Simulation summary

Compound; Symmetry; Case; Functional; Remark; Result
GaAl3P4; P-43m; As on Al's site, an ordered alloy, with the pure elements as reservoirs; rev-vdW-DF2 with HSE06 band edges; not checked against measurements; "formation energy with Fermi level in mid gap 2.76 eV; most stable charge with Fermi level in mid gap 1 e"
ordered In0.25Al0.75As; P-43m, cubic; substitutional Ti impurity at the In site, ordered structure, atoms exchanged with the bulk elements; HSE06; "a hybrid suits this metal reservoir poorly; not checked against measurements"; "formation energy with Fermi level in mid gap 0.03 eV; most stable charge with Fermi level in mid gap 0.00 e; formation energy with Fermi level at valence band top (charge +1) -0.54 eV; formation energy with Fermi level at valence band top (charge 0) 0.03 eV; formation energy with Fermi level at valence band top (charge -1) 1.59 eV"